At the r²SCAN+SOC level, intermetallic BaZn₂InSn(100) surface (P4/nmm, tetragonal) (7.0 Å thick) shows a specific surface energy of 0.8 J/m².
According to HSE06, intermetallic Sc₂In₃(100) surface (P4/m, tetragonal) (17.7 Å thick) (remark: doubtful: it includes the strain energy of another functional's geometry) has a specific surface energy of 1.0 J/m².
At the LAK level, Cs2 I6 Po1(111) surface (Fm-3m, cubic) (6.8 Å thick) (remark: doubtful: it includes the strain energy of another functional's geometry) shows a specific surface energy of 0.1 J/m².
At the PET-OMat-S (machine-learned potential) level, the (100) surface of La2NBi (P4/nmm) (9.5 Å film) shows a specific surface energy of 0.7 J/m².
At the LDA level, intermetallic Ni₃Sn(100) surface (I4/mmm, tetragonal) (5.6 Å thick) (remark: doubtful: it includes the strain energy of another functional's geometry) shows a specific surface energy of 2.1 J/m².
According to BEEF-vdW, the (11-20) surface of Zr4GeC2As (P-6m2) (8.4 Å film) (remark: doubtful: it includes the strain energy of another functional's geometry) has a specific surface energy of 1.9 J/m².
At the LDA level, the (100) surface plane of neptunium palladium germanide (NpPd₂Ge₂) (I4/mmm, tetragonal) (4.1 Å thick) shows a specific surface energy of 1.5 J/m².
According to OFR2, cubic CaZrF₆(110) surface (Fm-3m, cubic) (12.0 Å thick) (remark: doubtful: it includes the strain energy of another functional's geometry) has a specific surface energy of 0.6 J/m².
According to r2SCAN, intermetallic Y₈FeGa₂(110) surface (C2/m, monoclinic) (4.8 Å thick) has a specific surface energy of 0.9 J/m².
According to LDA, the (110) surface of La5AgZn4 (P4/mmm) (10.5 Å film) (remark: doubtful: it includes the strain energy of another functional's geometry) has a specific surface energy of 0.9 J/m².
At the PBEsol level, the (010) surface plane of silver mercury indium sulfide (AgHg₂InS₄) (Cm, monoclinic) (10.3 Å thick) shows a specific surface energy of 0.3 J/m².
According to PBEsol, intermetallic Fe₂PtPd(110) surface (P4/mmm, tetragonal) (3.8 Å thick) has a specific surface energy of 2.3 J/m².
At the PBEsol level, intermetallic AgInSn₃(110) surface (C2/m, monoclinic) (12.7 Å thick) shows a specific surface energy of 0.6 J/m².
According to r2SCAN, the (110) surface plane of rhodium zinc germanide (Rh₂ZnGe) (Fm-3m, cubic) (6.3 Å thick) has a specific surface energy of 1.3 J/m².
At the PET-OMAD-S (machine-learned potential) level, the (10-10) surface plane of scandium palladium aluminum silicide (Sc₃PdAl₃Si₂) (P-62m, hexagonal) (17.1 Å thick) shows a specific surface energy of 1.5 J/m².
According to PET-MAD-S 1.6 (machine-learned potential), the (100) surface of Li2TlAsS4 (I-42m) (13.2 Å film) has a specific surface energy of 0.3 J/m².